Computed values

| Formula | Symmetry | Theory | Work of adhesion W_ad on Ni(001) (r2SCAN) [J/m^2] |
|---|---|---|---|
| W₆RuC₇ | No. 174 | r2SCAN meta-GGA | 4.02 |